yttrium molybdate [C2/c, #15], temperature: 300
functional: r2SCAN meta-GGA
highest directional κL at room temperature (r2SCAN): 1.41 W/mK
lattice contribution to the thermal conductivity at room temperature (directional average, single isotope per element, r2SCAN + BTE): 1.31 W/mK
four-phonon scattering fraction for heat-carrying modes at room temperature from the Boltzmann transport equation with r2SCAN: 15.2 %
κ-weighted median phonon MFP (r2SCAN, BTE, 300 K): 3.3 nm
lattice thermal conductivity along the a axis at room temperature from the Boltzmann transport equation with r2SCAN: 1.40 W/mK
lattice thermal conductivity along the b axis at room temperature (BTE, r2SCAN): 1.30 W/mK

Zn2Sc2O5 [R3m]
functional: r2SCAN meta-GGA
highest directional κL at room temperature (r2SCAN): 11.79 W/mK

TlLa2Mo2O8(AsO4) [C2/c, #15], temperature: 300
functional: r2SCAN meta-GGA
highest directional κL at room temperature (r2SCAN): 1.30 W/mK
lattice contribution to the thermal conductivity at room temperature (directional average, single isotope per element, r2SCAN + BTE): 1.09 W/mK
four-phonon scattering fraction for heat-carrying modes at room temperature from the Boltzmann transport equation with r2SCAN: 13.2 %
κ-weighted median phonon MFP (r2SCAN, BTE, 300 K): 3.9 nm
lattice thermal conductivity along the a axis at room temperature from the Boltzmann transport equation with r2SCAN: 1.19 W/mK
lattice thermal conductivity along the b axis at room temperature (BTE, r2SCAN): 0.92 W/mK

Tl2Ba2Mg11Sb2F34 [P-1]
functional: r2SCAN meta-GGA
highest directional κL at room temperature (r2SCAN): 1.32 W/mK

TlLa2NbMo2O12 [P-1, #2], temperature: 300
functional: r2SCAN meta-GGA
highest directional κL at room temperature (r2SCAN): 1.14 W/mK
lattice contribution to the thermal conductivity at room temperature (directional average, single isotope per element, r2SCAN + BTE): 0.95 W/mK
four-phonon scattering fraction for heat-carrying modes at room temperature from the Boltzmann transport equation with r2SCAN: 22.5 %
κ-weighted median phonon MFP (r2SCAN, BTE, 300 K): 2.6 nm
lattice thermal conductivity along the a axis at room temperature from the Boltzmann transport equation with r2SCAN: 1.13 W/mK
lattice thermal conductivity along the b axis at room temperature (BTE, r2SCAN): 1.07 W/mK

TlTaO3 [P2_1/c, #14], temperature: 300
functional: r2SCAN meta-GGA
highest directional κL at room temperature (r2SCAN): 0.88 W/mK
lattice contribution to the thermal conductivity at room temperature (directional average, single isotope per element, r2SCAN + BTE): 0.71 W/mK
four-phonon scattering fraction for heat-carrying modes at room temperature from the Boltzmann transport equation with r2SCAN: 10.0 %
κ-weighted median phonon MFP (r2SCAN, BTE, 300 K): 1.0 nm
lattice thermal conductivity along the a axis at room temperature from the Boltzmann transport equation with r2SCAN: 0.53 W/mK
lattice thermal conductivity along the b axis at room temperature (BTE, r2SCAN): 0.73 W/mK

PbAl2O4 [P21], temperature: 300
functional: r2SCAN meta-GGA
highest directional κL at room temperature (r2SCAN): 2.37 W/mK
lattice contribution to the thermal conductivity at room temperature (directional average, single isotope per element, r2SCAN + BTE): 2.20 W/mK
four-phonon scattering fraction for heat-carrying modes at room temperature from the Boltzmann transport equation with r2SCAN: 11.2 %
κ-weighted median phonon MFP (r2SCAN, BTE, 300 K): 20.3 nm
lattice thermal conductivity along the a axis at room temperature from the Boltzmann transport equation with r2SCAN: 2.22 W/mK
lattice thermal conductivity along the b axis at room temperature (BTE, r2SCAN): 2.07 W/mK

Ba2Mg3F10 [C2/m, #12], temperature: 300
functional: r2SCAN meta-GGA
highest directional κL at room temperature (r2SCAN): 1.90 W/mK
lattice contribution to the thermal conductivity at room temperature (directional average, single isotope per element, r2SCAN + BTE): 1.72 W/mK
four-phonon scattering fraction for heat-carrying modes at room temperature from the Boltzmann transport equation with r2SCAN: 16.0 %
κ-weighted median phonon MFP (r2SCAN, BTE, 300 K): 10.8 nm
lattice thermal conductivity along the a axis at room temperature from the Boltzmann transport equation with r2SCAN: 1.82 W/mK
lattice thermal conductivity along the b axis at room temperature (BTE, r2SCAN): 1.90 W/mK